DFT results

TlHBr (Immm, #71) | r²SCAN+rVV10 | closest H–H contact distance 0.75 Å | nearest-neighbour Tl–Br distance 3.07 Å
LaYBiO2 (I4mm, #107) | r2SCAN | spectral position of the reflectivity minimum 550 nm | dip reflectivity R_dip 11 %